PBEsol run on Al4 Cu2 Ru1 (space group R-3m) finished: density = 5.64 g/cm^3, energy relative to competing phases = 46 meV per atom, total density of states (TDOS) at EF = 0.27 per eV per atom
PBEsol run on Se2 Ti1 Tl1 (space group P6_3/mmc) finished: formation enthalpy = -0.89 eV/atom
r²SCAN+rVV10 run on Cl2 Ni1 Se4 W2 (space group P-3m1), temperature: 300 finished: four-phonon scattering fraction for heat-carrying modes at room temperature from the Boltzmann transport equation with r2SCAN = 3.2 %, phonon MFP at 50% of cumulative κL at room temperature from the Boltzmann transport equation with r2SCAN = 117.3 nm
PBEsol run on TiCoRuAl (space group F-43m) finished: elastic shear modulus = 126 GPa, modulus of elasticity = 318 GPa
r²SCAN run on Sc2AsSe (space group P63/mmc) finished: mean atomic volume = 20.6 Å^3/atom
r²SCAN run on Pb1 Sc2 Te4(100) surface (space group Pnma) finished: surface energy = 0.36 J m⁻²
r²SCAN with independent particles and HSE06's gap, at 400 nm run on B1 O4 Ta1 (space group I4_1/a), gap: HSE06, wavelength: 400, thickness: 500 finished: real part of the refractive index at 400 nm (provided the direct gap exceeds the photon energy) = 2.32, birefringence at 400 nm (if below the direct band gap) = 0.104
r²SCAN run on ScIn2Ga3O9 (space group P63cm), temperature: 300 finished: phonon thermal conductivity along the c axis at room temperature from r2SCAN Boltzmann transport calculations = 13.06 W m-1 K-1
r²SCAN+rVV10 with the gap of HSE06, with independent particles run on BiZn4Sb7O16 (space group P1) finished: thin-film extinction coefficient (k) at λ = 193 nm = 1.13, thin-film refractive index (n) at λ = 193 nm = 2.13
r²SCAN run on Na4Li2GeSbS2 (space group I4/mmm), wavelength: 633, thickness: 10 finished: minimum plasma frequency over polarization directions = 0.18 eV, intermediate-to-maximum principal plasma frequency ratio = 1, width of the transparency window above the lowest plasmon = 0.06 eV, reflectance at 633 nm = 58 %, Q_LSP (−ε′/ε″) at 633 nm = 1.25, color coordinate L* = 79
Boltzmann equation in PET-MAD, on a structure that the potential relaxed and DFT didn't run on Rb3TlRe4Se10 (space group R3), temperature: 300 finished: orientationally averaged κph at room temperature from the BTE with MLIP force constants = 0.23 W m-1 K-1, lattice thermal conductivity along the most conductive direction at room temperature from the Boltzmann transport equation with a machine-learned potential = 0.23 W m-1 K-1, Boltzmann-transport lattice thermal conductivity κl along the poorest-conducting direction at room temperature from a machine-learned force field = 0.23 W m-1 K-1, κph anisotropy ratio (max/min, 300 K, MLFF + BTE) = 1.01, average isotopically pure lattice thermal conductivity at room temperature (BTE, machine-learning potential) = 0.23 W m-1 K-1, average phonon linewidth as a percentage of frequency at room temperature from a BTE calculation with a machine learning potential (MLP) = 4.50 %
harmonic phonons in HSE06 (as a correction to r²SCAN's) run on B2 O6 Sn1 Zn1 (space group R-3), element: Sn finished: HSE06-calculated single-axis √⟨u²⟩ of Sn at T = 0 K = 0.03 Å, HSE06-calculated single-axis √⟨u²⟩ of Sn at T = 298 K = 0.057 Å
HSE06 run on B1 Ba1 H1 O3 Zn1 (space group P-6) finished: mean atomic volume = 13.3 Å^3/atom
r²SCAN run on Al1 C4 N14 Na1 O1 Si6 (space group P2_1) finished: formation enthalpy = -0.91 eV/atom
strained cells' levels (r²SCAN, without spin-orbit coupling) run on ordered CdTe0.75S0.25 (space group Pmm2) finished: deformation potential constant for holes = 2.1 eV
r²SCAN run on C40 TiSi2 (space group P6222), (21-31) surface finished: surface energy = 1.86 J m⁻²
r²SCAN run on O7 P2 V2 (space group C2/c) finished: density = 3.75 g/cm^3, energy relative to competing phases = 72 meV per atom, E_coh per atom = 5.68 eV/atom
r²SCAN run on Ir3 Ni1 (space group Pm-3m) finished: magnetic moment = 0.60 μ_B/atom
r²SCAN+U run on Ba4 Cr1 Li1 O12 Re2 (space group R-3m) finished: mean atomic volume = 13.0 Å^3/atom
r²SCAN, Reuss's bound at 300 K run on Co1 Fe4 Ga2 (space group R-3m) finished: bulk modulus in the Reuss approximation at room temperature from the r2SCAN meta-GGA = 141.1 GPa
r²SCAN run on TaRe2B (space group I-4) finished: B0 = 319 GPa
r²SCAN+rVV10 run on Ag1 In1 Se4 Si1(112) surface (space group I-4) finished: surface energy = 0.58 J m⁻²
rev-vdW-DF2 run on As8 Cl18 F2 (space group P-1) finished: mean atomic volume = 29.7 Å^3/atom
r²SCAN run on TaPt3 (space group Pmmn) finished: elastic shear modulus = 97 GPa, modulus of elasticity = 261 GPa